With r²SCAN, we obtain for quaternary Heusler MnFeCoSi (100) an E<sub>surf</sub> of 2.3 J/m2.